Calculated properties

- monoclinic SrCu$_2$ (space group C2/m): DFT-r2SCAN N(E$_F$) 0.49 per eV per atom
- tetragonal ScNiAl$_5$ (space group P4/mmm): DFT-r2SCAN N(E$_F$) 0.29 per eV per atom